formula; symmetry; case; method; remark; result
NbN; P-6m2; Au on N's site; RPBE on r²SCAN geometries; not checked against measurements; dissolution energy of Au with bulk Au and N2 as reference states 10.03 eV
Si2Ta; P6222; oxygen trapped by the silicon vacancy, O coordinated by 1 Si; r2SCAN meta-GGA; rough, from a coarse k-mesh; trace of the relaxation volume tensor 0.7 Å3